{"compound": "rhombohedral RhKSe2", "space_group": "R-3m, No. 166", "system": "-2% [0001] uniaxial strain", "method": "MVS", "directionally averaged hole effective mass (harmonic mean) [m0]": 1.281}
{"compound": "ilmenite-type cadmium metastannate", "method": "r2SCAN+D3(BJ)-ATM", "remark": "doubtful", "directionally averaged hole effective mass (harmonic mean) [m0]": 2.651}
{"compound": "RbK4LiAs2", "space_group": "R-3m", "method": "LAK", "remark": "doubtful", "directionally averaged hole effective mass (harmonic mean) [m0]": 1.772}
{"compound": "trigonal bismuth telluride", "space_group": "P-3m1, No. 164", "system": "(0001)-plane biaxial strain: -1%", "method": "GLLB-SC", "directionally averaged hole effective mass (harmonic mean) [m0]": 0.506, "expt.": "unstrained Bi2Te3 (R-3m): hole mass 0.21 m_e (300 K)"}
{"compound": "C6H11NO2", "space_group": "P-1", "system": "+1.5% uniaxial strain along [010], other dimensions held", "method": "rVV10", "remark": "doubtful: a label or description may not fit the structure that was computed", "directionally averaged hole effective mass (harmonic mean) [m0]": 8.239, "uniaxial stress σ (positive in tension) [GPa]": 0.354}
{"compound": "Ag2MnTeO6", "space_group": "R3", "method": "mBEEF", "remark": "doubtful", "directionally averaged hole effective mass (harmonic mean) [m0]": 2.233}
{"compound": "monoclinic CI3F3Ge", "space_group": "C2/m, No. 12", "method": "r2SCAN+D3(BJ)-ATM", "directionally averaged hole effective mass (harmonic mean) [m0]": 2.552}
{"compound": "triclinic Sb2S7", "space_group": "P-1, No. 2", "method": "r2SCAN+D3(BJ)", "remark": "doubtful", "directionally averaged hole effective mass (harmonic mean) [m0]": 1.906}
{"compound": "tetragonal Pb4CdSe5", "space_group": "I4/mmm, No. 139", "method": "DFT (r2SCAN)", "directionally averaged hole effective mass (harmonic mean) [m0]": 0.243}
{"compound": "monoclinic C4H5N2O3P", "space_group": "P21/c, No. 14", "system": "at 1 GPa", "method": "AK13", "remark": "doubtful", "directionally averaged hole effective mass (harmonic mean) [m0]": 4.475}
{"compound": "rhombohedral TiSi4C5", "space_group": "R3m, No. 160", "system": "uniaxial ε_[1-100] = +2%, ε⊥ = 0", "method": "DFT-PBEsol", "directionally averaged hole effective mass (harmonic mean) [m0]": 0.854, "ΔE vs. the undeformed cell [meV per atom]": 5.558, "uniaxial stress σ (positive in tension) [GPa]": 8.191}
{"compound": "triclinic C4H12F4O2Se2Sn2", "space_group": "P-1, No. 2", "system": "at 2 GPa", "method": "SCAN+rVV10", "directionally averaged hole effective mass (harmonic mean) [m0]": 1.880}
{"compound": "monoclinic InKP2S7", "space_group": "C2, No. 5", "method": "r2SCAN+D3(BJ)", "remark": "doubtful", "directionally averaged hole effective mass (harmonic mean) [m0]": 1.384}
{"compound": "tetragonal strontium tungstate", "system": "-3% [110] uniaxial strain", "method": "DFT-PBEsol", "remark": "doubtful", "directionally averaged hole effective mass (harmonic mean) [m0]": 2.186}
{"compound": "tetragonal Ga2Se2Te", "space_group": "I41md, No. 109", "system": "under biaxial strain of +1% in the (100) plane, other dimensions fixed", "method": "MS-PBEl", "remark": "doubtful", "directionally averaged hole effective mass (harmonic mean) [m0]": 0.573}
{"compound": "rhombohedral InKI3", "space_group": "R-3, No. 148", "method": "DFT (r2SCAN)", "directionally averaged hole effective mass (harmonic mean) [m0]": 0.928, "Voigt–Reuss–Hill shear modulus [GPa]": 4.51, "aggregate Young's modulus Y (VRH) [GPa]": 12.14, "C11 [GPa]": 19.96, "C12 [GPa]": 10.10}
{"compound": "rhombohedral Bi2SbGaS6", "space_group": "R3m, No. 160", "system": "at 1.5 GPa", "method": "BEEF-vdW", "directionally averaged hole effective mass (harmonic mean) [m0]": 0.617}
{"compound": "orthorhombic lithium peroxide", "space_group": "Cmce, No. 64", "method": "TASK", "directionally averaged hole effective mass (harmonic mean) [m0]": 1.984}
{"compound": "monoclinic Pb6STe5", "space_group": "C2/m, No. 12", "system": "(010)-plane biaxial strain: -1%", "method": "DFT-PBEsol", "directionally averaged hole effective mass (harmonic mean) [m0]": 0.099, "ΔE vs. the undeformed cell [meV per atom]": 1.955, "direction-averaged in-plane stress σip (positive for tension) [GPa]": -0.937}
{"compound": "Ag5Se2Cl", "space_group": "C2/m", "method": "vdW-DF-C09", "directionally averaged hole effective mass (harmonic mean) [m0]": 0.873}
{"compound": "monoclinic C7H5IO2", "space_group": "P21, No. 4", "system": "at 4.5 GPa", "method": "vdW-DF", "directionally averaged hole effective mass (harmonic mean) [m0]": 1.192}
{"compound": "orthorhombic Li2Ba2AsBi", "space_group": "Amm2, No. 38", "method": "vdW-DF-C09", "directionally averaged hole effective mass (harmonic mean) [m0]": 0.207}
{"compound": "cubic sodium tantalate", "space_group": "Pm-3m, No. 221", "method": "mTASK", "remark": "doubtful", "directionally averaged hole effective mass (harmonic mean) [m0]": 1.536}
{"compound": "triclinic InGaMgSe2STe", "space_group": "P1, No. 1", "method": "SG4", "directionally averaged hole effective mass (harmonic mean) [m0]": 0.326}